crystal & symmetry & system & theory & remark & result \\
\hline
monoclinic HfO$_2$ & P2$_1$/c & S–Lu defect pair (S$_\text{O}$–Lu$_\text{Hf}$), most stable geometry for each charge state & HSE06 hybrid DFT & not checked against measurements & lowest eigenvalue of the elastic dipole tensor in charge state +1, with the Fermi level at the VBM (positive for lattice expansion) 12.6 eV; intermediate principal value of the force dipole tensor (elastic dipole, positive for dilation of the crystal) in the +1 charge state, E$_F$ at the valence band top 17.7 eV; maximum eigenvalue of the elastic dipole tensor P$_{ij}$ for q = +1 and E$_F$ = E$_{VBM}$ (positive = expansive) 24.7 eV \\
monoclinic ZrO$_2$ & P2$_1$/c & vacancy–Nb defect pair (V$_\text{Zr}$–Nb$_\text{Zr}$), most stable geometry for each charge state & r2SCAN meta-GGA & the supercell may bias an open shell's anisotropy; not checked against measurements & lowest eigenvalue of the elastic dipole tensor in charge state -4, with the Fermi level at the VBM (positive for lattice expansion) 2.1 eV; intermediate principal value of the force dipole tensor (elastic dipole, positive for dilation of the crystal) in the -4 charge state, E$_F$ at the valence band top 5.3 eV; maximum eigenvalue of the elastic dipole tensor P$_{ij}$ for q = -4 and E$_F$ = E$_{VBM}$ (positive = expansive) 19.9 eV \\
gallium phosphide GaP & - & vacancy–Si defect pair (V$_\text{Ga}$–Si$_\text{Ga}$), most stable geometry for each charge state & r2SCAN meta-GGA & not checked against measurements & lowest eigenvalue of the elastic dipole tensor in charge state -1, with the Fermi level at the VBM (positive for lattice expansion) -13.1 eV; intermediate principal value of the force dipole tensor (elastic dipole, positive for dilation of the crystal) in the -1 charge state, E$_F$ at the valence band top -6.8 eV; maximum eigenvalue of the elastic dipole tensor P$_{ij}$ for q = -1 and E$_F$ = E$_{VBM}$ (positive = expansive) -5.4 eV \\
rutile GeO$_2$ & P4$_2$/mnm & vacancy–Sb defect pair (V$_\text{O}$–Sb$_\text{Ge}$), most stable geometry for each charge state & HSE06 hybrid DFT & not checked against measurements & lowest eigenvalue of the elastic dipole tensor in charge state +1, with the Fermi level at the VBM (positive for lattice expansion) 4.0 eV; intermediate principal value of the force dipole tensor (elastic dipole, positive for dilation of the crystal) in the +1 charge state, E$_F$ at the valence band top 10.8 eV; maximum eigenvalue of the elastic dipole tensor P$_{ij}$ for q = +1 and E$_F$ = E$_{VBM}$ (positive = expansive) 17.5 eV \\
alpha-quartz SiO$_2$ & P3$_2$21 & K–Zr defect pair (K$_\text{i}$–Zr$_\text{Si}$), most stable geometry for each charge state & r2SCAN meta-GGA & depends on the cell's size; not checked against measurements & lowest eigenvalue of the elastic dipole tensor in charge state +1, with the Fermi level at the VBM (positive for lattice expansion) 4.2 eV; intermediate principal value of the force dipole tensor (elastic dipole, positive for dilation of the crystal) in the +1 charge state, E$_F$ at the valence band top 11.1 eV; maximum eigenvalue of the elastic dipole tensor P$_{ij}$ for q = +1 and E$_F$ = E$_{VBM}$ (positive = expansive) 19.7 eV \\
cubic BN & - & vacancy–Mg defect pair (V$_\text{N}$–Mg$_\text{B}$), most stable geometry for each charge state & HSE06 hybrid DFT & not checked against measurements & lowest eigenvalue of the elastic dipole tensor in charge state 0 (positive for lattice expansion) 11.8 eV; second-largest principal component of the elastic dipole tensor for charge state 0 (positive if the defect expands the lattice) 16.0 eV; maximum eigenvalue of the elastic dipole tensor P$_{ij}$ for q = 0 (positive = expansive) 16.0 eV \\
diamond-cubic Ge & Fd-3m & In on Ge's site next to interstitial H, in its lowest form at each charge & r2SCAN meta-GGA & - & lowest eigenvalue of the elastic dipole tensor in charge state 0 (positive for lattice expansion) 8.6 eV; second-largest principal component of the elastic dipole tensor for charge state 0 (positive if the defect expands the lattice) 9.2 eV; maximum eigenvalue of the elastic dipole tensor P$_{ij}$ for q = 0 (positive = expansive) 10.3 eV \\
zinc selenide ZnSe & - & H–vacancy defect pair (H$_\text{i}$–V$_\text{Se}$), most stable geometry for each charge state & DD-r2SCAN & not checked against measurements & lowest eigenvalue of the elastic dipole tensor in charge state +1, with the Fermi level at the VBM (positive for lattice expansion) -4.3 eV; intermediate principal value of the force dipole tensor (elastic dipole, positive for dilation of the crystal) in the +1 charge state, E$_F$ at the valence band top 2.4 eV; maximum eigenvalue of the elastic dipole tensor P$_{ij}$ for q = +1 and E$_F$ = E$_{VBM}$ (positive = expansive) 3.1 eV \\
magnesium oxide MgO & - & S interstitial, in the lowest-energy configuration along its migration path & HSE06 hybrid DFT & a rival form or path lies close; not checked against measurements & lowest eigenvalue of the elastic dipole tensor in charge state 0 (positive for lattice expansion) 26.0 eV; second-largest principal component of the elastic dipole tensor for charge state 0 (positive if the defect expands the lattice) 28.7 eV; maximum eigenvalue of the elastic dipole tensor P$_{ij}$ for q = 0 (positive = expansive) 39.2 eV \\
zinc-blende AlAs & F-43m & vacancy of Al next to interstitial H, in its lowest form at each charge & HSE06 hybrid DFT & the spin is unsure; not checked against measurements & lowest eigenvalue of the elastic dipole tensor in charge state 0 (positive for lattice expansion) -2.2 eV; second-largest principal component of the elastic dipole tensor for charge state 0 (positive if the defect expands the lattice) -2.2 eV; maximum eigenvalue of the elastic dipole tensor P$_{ij}$ for q = 0 (positive = expansive) 2.6 eV \\
wurtzite GaN & P63mc & Ca on Ga's site next to F on N's site, in its lowest form at each charge & r2SCAN meta-GGA & not checked against measurements & lowest eigenvalue of the elastic dipole tensor in charge state -1, with the Fermi level at the VBM (positive for lattice expansion) 10.4 eV; intermediate principal value of the force dipole tensor (elastic dipole, positive for dilation of the crystal) in the -1 charge state, E$_F$ at the valence band top 16.6 eV; maximum eigenvalue of the elastic dipole tensor P$_{ij}$ for q = -1 and E$_F$ = E$_{VBM}$ (positive = expansive) 24.9 eV \\
aluminum nitride AlN & - & S–Mg defect pair (S$_\text{N}$–Mg$_\text{Al}$), most stable geometry for each charge state & HSE06 hybrid DFT & not checked against measurements & lowest eigenvalue of the elastic dipole tensor in charge state 0 (positive for lattice expansion) 17.9 eV; second-largest principal component of the elastic dipole tensor for charge state 0 (positive if the defect expands the lattice) 23.2 eV; maximum eigenvalue of the elastic dipole tensor P$_{ij}$ for q = 0 (positive = expansive) 23.2 eV \\
Si & - & Au–Al defect pair (Au$_\text{Si}$–Al$_\text{Si}$), most stable geometry for each charge state & HSE06 hybrid DFT & - & lowest eigenvalue of the elastic dipole tensor in charge state +1, with the Fermi level at the VBM (positive for lattice expansion) 0.3 eV; intermediate principal value of the force dipole tensor (elastic dipole, positive for dilation of the crystal) in the +1 charge state, E$_F$ at the valence band top 3.1 eV; maximum eigenvalue of the elastic dipole tensor P$_{ij}$ for q = +1 and E$_F$ = E$_{VBM}$ (positive = expansive) 11.1 eV \\
monoclinic Ga$_2$O$_3$ & - & Zr–N defect pair (Zr$_\text{Ga}$–N$_\text{O}$), most stable geometry for each charge state & DD-r2SCAN & the pair may not be bound; not checked against measurements & lowest eigenvalue of the elastic dipole tensor in charge state +2, with the Fermi level at the VBM (positive for lattice expansion) 0.7 eV; intermediate principal value of the force dipole tensor (elastic dipole, positive for dilation of the crystal) in the +2 charge state, E$_F$ at the valence band top 17.0 eV; maximum eigenvalue of the elastic dipole tensor P$_{ij}$ for q = +2 and E$_F$ = E$_{VBM}$ (positive = expansive) 19.4 eV \\
alpha-Al$_2$O$_3$ & - & O–Hf defect pair (O$_\text{i}$–Hf$_\text{Al}$), most stable geometry for each charge state & DD-r2SCAN & not checked against measurements & lowest eigenvalue of the elastic dipole tensor in charge state +1, with the Fermi level at the VBM (positive for lattice expansion) 19.7 eV; intermediate principal value of the force dipole tensor (elastic dipole, positive for dilation of the crystal) in the +1 charge state, E$_F$ at the valence band top 29.9 eV; maximum eigenvalue of the elastic dipole tensor P$_{ij}$ for q = +1 and E$_F$ = E$_{VBM}$ (positive = expansive) 48.6 eV \\
4H-SiC & P63mc & N on C's site next to S on C's site, in its lowest form at each charge & r2SCAN meta-GGA & not checked against measurements & lowest eigenvalue of the elastic dipole tensor in charge state +1, with the Fermi level at the VBM (positive for lattice expansion) 4.6 eV; intermediate principal value of the force dipole tensor (elastic dipole, positive for dilation of the crystal) in the +1 charge state, E$_F$ at the valence band top 13.1 eV; maximum eigenvalue of the elastic dipole tensor P$_{ij}$ for q = +1 and E$_F$ = E$_{VBM}$ (positive = expansive) 21.3 eV \\